DFT results

Task: estimate the HSE06 ΔSCF on r2SCAN geometries result for an O atom (neighbours In at 2.08 Å (which has 4 O), In at 2.09 Å (5 O), In at 2.13 Å (3 O); 2.43 Å from the defect) at an O vacancy (charge 0; the missing O was bonded to 2 In and 1 Ga; nearest metals In at 1.5 Å, Ga at 1.7 Å, Zn at 2.5 Å, In at 2.7 Å and Ga at 3.0 Å) in underdense amorphous InGaZnO4 of density 4.75 g/cm³ (remark: not checked against measurements; a learned potential made the glass; includes a lasting rearrangement of the glass).
Answer: O 1s core-level binding energy shift relative to the O average in the defect-free film -0.13 eV

Q: What does HSE06 ΔSCF on r2SCAN geometries give for an O atom (neighbours Ga at 1.87 Å (which has 4 O), Ga at 1.91 Å (3 O), In at 2.20 Å (6 O); 1.95 Å from the defect) at an O vacancy holding one H (charge -1; as H on metal; the missing O was bonded to 3 Ga; nearest metals Ga at 1.6 Å, Ga at 1.8 Å, Ga at 2.5 Å, Ga at 3.4 Å and Ga at 3.6 Å) in amorphous In-Ga oxide (In:Ga = 1:5) (remark: not checked against measurements; a learned potential made the glass; metals trap two of the electrons, and in HSE06 such forms are almost never as stable as charge +1; without the cell's charged background, about 0.2 eV higher per unit of positive charge)?
A: The O 1s core-level binding energy shift relative to the O average in the defect-free film is -0.99 eV.

Q: What does PBEsol ΔSCF on r2SCAN+rVV10 geometries give for an O atom (in CHO2; bonded to C; accepting 2 H bonds from O) of reacted HCOOH (split into CHO2 (on Hf) and H (on O)) on hydroxylated monoclinic HfO2(001), with 7.6 bridging OH per nm² (coverage 0.95 per nm²) (remark: not checked against measurements; other products may be lower)?
A: The O 1s BE shift (reference: O attached to C in HCOOH vapor) is -1.92 eV.

Task: estimate the r2SCAN ΔSCF on HSE06 geometries result for an O atom (bonded to 2 Si at 1.61 to 1.68 Å with an angle of 135°; 1.6 Å from the defect's centre; 0.1 Å into the Si from the interface) at a Si dangling bond (backed by two Si and one O) (charge +1; 1.0 Å into the Si from the interface) in a stack of HfSiO4-on-silicon system with (001) substrate orientation (remark: atoms' shifts narrowly missed their lab check; one small model of the interface; includes this model's interface dipole).
Answer: O 1s core-electron binding energy shift (ΔCEBE), zeroed at the interior average of the amorphous HfSiO4 film without the defect 0.31 eV

Task: estimate the r2SCAN ΔSCF on HSE06 geometries result for an O atom (bonded to 1 Zn at 1.93 Å and 2 In at 2.06 Å; 2.7 Å from the defect's centre; 2.8 Å into the amorphous InGaZnO4 from the interface) at a Ga vacancy with added H (charge -2; 1.1 Å into the amorphous InGaZnO4 from the interface) in a stack of amorphous SiO2 on an amorphous InGaZnO4 substrate (structural model 2) (remark: atoms' shifts narrowly missed their lab check; one small model of the interface; includes a wider rearrangement of the stack; atoms move off their sites).
Answer: O 1s core-electron binding energy shift (ΔCEBE), zeroed at the interior average of the amorphous InGaZnO4 film without the defect -1.00 eV